DFT results

At the MS1 level, the Ir-Rh-Ga compound IrRh2Ga3 [P4/mmm] shows a mean atomic volume of 13.5 Å^3/atom.

According to PBEsol+DMFT, CoNiAgIr [Pmm2] (-1% uniaxial strain along [010]) has a largest persistent d-electron local moment in the paramagnet of 1.179 μ_B, a maximum instantaneous local moment of a d shell of 1.763 μ_B and a quasiparticle mass renormalization of 2.568.

According to r2SCAN meta-GGA, In3GaSb4 [P-43m] has an a of 6.452 Å, a theoretical density of 5.572 g/cm^3 and a mean NN distance of 2.744 Å.

At the r2SCAN meta-GGA level, the Au-In-Pd compound AuInPd2 [P4mm] shows a theoretical density of 12.80 g/cm^3, a mean NN distance of 2.777 Å, an a of 3.471 Å, a c lattice constant of 5.652 Å and a mean radius of the first coordination shell around the palladium site of 2.954 Å.

According to HSE06 hybrid DFT, Ta5NbN6 [I4/mmm] has a ΔE_f of -0.71 eV atom⁻¹.

At the DFT-LDA level, rubidium osmium fluoride (RbOsF6) [R-3m] (remark: doubtful) shows an electron effective mass of 5.31 m_0.

At the DFT (PBEsol) level, AsO2Sc2 [I4/mmm] shows a bulk modulus K of 96 GPa.

At the DFT-LDA level, zirconium molybdenum nitride (ZrMoN2) [P-6m2] (remark: without LO-TO splitting) shows a highest-frequency Γ mode without LO–TO splitting of 560 cm⁻¹.

At the r2SCAN meta-GGA level, AsGa2In2P2Sb [Pm] (at 0.5 GPa) (remark: without LO-TO splitting) shows a highest-frequency Γ mode without LO–TO splitting of 358 cm⁻¹.

At the r2SCAN meta-GGA level, B3P2Sb [P3m1] (+1% biaxial strain in the (0001) plane) shows a relative change in the (0001) interplanar spacing of -0.215 %.

When BaAl2Se4 (P4/nnc) is measured, the density is 4.18 g/cm³ (directly measured density). At the r2SCAN meta-GGA level, barium aluminum selenide (BaAl2Se4) [I4/m] shows a theoretical density of 4.177 g/cm^3, a mean NN distance of 2.530 Å, an a of 8.184 Å, a c lattice constant of 6.021 Å and a mean bond length between the Al site and its 4 nearest neighbours of 2.395 Å.

According to HSE06 hybrid DFT, beryllium cadmium sulfide (BeCd3S4) [I-42m] has a calculated energy band gap of 2.74 eV.

According to GW (G0W0@r2SCAN), Ga3InP2Sb2 [P-4m2] has a calculated min. direct gap of 0.868 eV.

At the r2SCAN meta-GGA level, the W-Al compound W3Al [Pm-3n] shows an a of 4.977 Å, a theoretical density of 15.59 g/cm^3 and a mean NN distance of 2.562 Å.

At the r2SCAN meta-GGA level, In2Ga2AlP5 [I-4m2] shows a mean atomic volume of 22.4 Å^3/atom.

At the PET-OMAD-S (machine-learned potential) level, ZrPt2Cu [I4/mmm] shows a min. optical phonon freq. at Γ (imag. as negative) of 113.7 cm⁻¹.

According to r2SCAN+D3(BJ), AlGa3N3P [Pm] (-0.8% uniaxial strain along [100]) has a calculated min. direct gap of 0.293 eV.

According to DFT (PBEsol), TaIrSi [F-43m] has an ε_s of 25.1.

At the HSE06 hybrid DFT level, cadmium mercury zinc telluride (CdHgZn2Te4) [I-4] shows a mean atomic volume of 32.0 Å^3/atom.

According to mTASK, Rb2CsTeH [P4/mmm] has an electron effective mass of 0.47 m_0.

At the r2SCAN meta-GGA level, the W-Ru-Ir compound WRuIr2 [Cmcm] shows a min. optical phonon freq. at Γ (imag. as negative) of 102.9 cm⁻¹.

At the r2SCAN meta-GGA level, strontium manganese phosphide (SrMn2P2) [Fmmm] (remark: doubtful) shows a highest Gamma-point phonon wavenumber of the calculated cell of 376.7 cm⁻¹.

At the BEEF-vdW level, Al2Ir2MgNiZr3 [Amm2] shows a near-Fermi-level density of states (DOS, window half-width ≈ 0.2 eV) of 0.677 states/eV per atom.

At the DFT (PBEsol) level, BaCaO4 [C2/m] shows a mean atomic volume of 14.5 Å^3/atom.

According to HSE06 hybrid DFT, calcium lanthanum zinc arsenide (CaLaZn2As2) [P-3m1] (remark: doubtful: it includes the strain energy of another functional's geometry) has a ΔE_f of -0.84 eV atom⁻¹.

At the DFT (PBEsol) level, scandium indium nitride (Sc2InN3) [Immm] (+0.8% biaxial strain in the (010) plane) shows a mean atomic volume of 11.8 Å^3/atom.

According to PBE0, Mg2SSe [I-42d] (-3% biaxial strain in the (001) plane) has a calculated min. direct gap of 4.721 eV.

According to r2SCAN+D3(BJ), Cu2ZnSnSe4 [I-42m] (+2% biaxial strain in the (110) plane, other dimensions held) has an E_strain of 8.440 meV/atom and a direction-averaged in-plane stress σ_ip (positive for tension) of 2.857 GPa.

According to HSE12, InAlS2 [C2/c] (on the lattice of InAlSe2) has a calculated min. direct gap of 1.870 eV.

According to r2SCAN+D3(BJ)-ATM, hafnium gallium oxide (Hf2GaO) [R3m] has a calculated energy band gap of 0.00 eV.

According to DFT (PBEsol), magnesium mercury oxide (Mg2HgO3) [I4/mmm] has a ΔE_f of -1.78 eV atom⁻¹.

At the MACE-MPA-0 (machine-learned potential) level, Pd2InHf [P4/mmm] (remark: without LO-TO splitting) shows a highest-frequency Γ mode without LO–TO splitting of 146 cm⁻¹.